Crystal, Symmetry, System, Theory, Volume [Å³ per atom]
TaAg2Cu, "P4/mmm, no. 123", -, PET-OMat-S (machine-learned potential), 16.2
AgCu7, "P-6m2, no. 187", under 9 GPa, r2SCAN, 12.7
ordered MgBeS1.5Te0.5, "Pmmm, no. 47", -, PET-OMat-S (machine-learned potential), 17.3
ordered GeS0.2Se0.6Te0.2, "R3m, no. 160", under 4 GPa, PBEsol, 20.7
Fe3Co2Al3, "R3m, no. 160", under 3 GPa, PBEsol, 11.0
Y2LaScS6, C2/m, -, PBEsol, 22.4
MgSc2Rh, P4/mmm, -, LDA, 18.9
Mg2Zn4SeTe5, P3m1, -, HSE06, 29.4